Simulation summary

compound & system & method & remark & Cl-Si separation at the saddle point for the dissociating bond [Å] & modulus of the imaginary harmonic frequency of the transition structure on a rigid slab [cm⁻¹] & total net Bader charge of the adsorbed species in the TS geometry [e] & zero-point energy contribution to the forward activation barrier [eV] \\
\hline
dissociation of adsorbed SiCl₄ into adsorbed SiCl₃ and Cl on the Br-covered, Si-terminated NbSi₂(10-12) surface (6.5 Br nm⁻²) & cell cross-section 1.53 nm^2 & rev-vdW-DF2 & the surface itself rearranges; the layer rearranges into a higher form than its reference, and a lower one may exist; DFT didn't follow the whole path & 2.15 & 90 & -0.34 & -0.02 \\